First-principles data

| Crystal | Case | Method | Remark | Result |
|---|---|---|---|---|
| free-standing (111) slab of polar orthorhombic (Pca21) Hf0.5Zr0.5O2 with 5 cation layers | spontaneous polarization along c, Hf and Zr on alternating atomic planes, 2:1 Cl-for-O exchange, 1 O replaced per 45 Å² of each surface | r2SCAN+rVV10 | not checked against measurements; it may have no barrier to the lower form; only metastable | mean Bader charge of the cations in cation layer 1 from the face the polarization points toward 2.61 e; mean Bader charge of the cations in cation layer 2 from the face the polarization points toward 2.67 e; mean Bader charge of the cations in cation layer 3 from the face the polarization points toward 2.67 e; mean Bader charge of the cations in cation layer 4 from the face the polarization points toward 2.68 e; mean Bader charge of the cations in cation layer 5 from the face the polarization points toward 2.64 e |
| free-standing (001) slab of polar orthorhombic (Pca21) HfO2 with 6 cation layers | uncapped clean surfaces, c-axis polar, sides named for the polarization inherited from the bulk on cutting | r2SCAN+rVV10 | not checked against measurements; the film left that phase as it relaxed, and what it became depends on the search | mean Bader charge of the cations in cation layer 1 from the face the polarization points toward 2.59 e; mean Bader charge of the cations in cation layer 2 from the face the polarization points toward 2.65 e; mean Bader charge of the cations in cation layer 3 from the face the polarization points toward 2.65 e; mean Bader charge of the cations in cation layer 4 from the face the polarization points toward 2.65 e; mean Bader charge of the cations in cation layer 5 from the face the polarization points toward 2.65 e; mean Bader charge of the cations in cation layer 6 from the face the polarization points toward 2.59 e |
| a free-standing (110) film of 8 cation layers cut from monoclinic (P21/c) ZrO2 | bare | r2SCAN+rVV10 | not checked against measurements | average Bader charge on the cations of cation plane 1, counting inwards from the surface (mean of the two sides) 2.59 e; average Bader charge on the cations of cation plane 2, counting inwards from the surface (mean of the two sides) 2.65 e; average Bader charge on the cations of cation plane 3, counting inwards from the surface (mean of the two sides) 2.67 e; average Bader charge on the cations of cation plane 4, counting inwards from the surface (mean of the two sides) 2.67 e |